DFT results

Formula; Space group; Theory; Formation energy [eV atom⁻¹]
Ca3Ac2Ta2N6; I4/mmm; DFT (r2SCAN); -1.2